DFT results

tetragonal AlTaO₄ (I4̄m2) was studied in MACE-MPA-0 (machine-learned potential), where its bulk modulus equals 175 GPa.
A 2D sheet of Bi₂STe₂ was studied in PBE0@PBE, where its theoretical smallest direct gap equals 2.308 eV.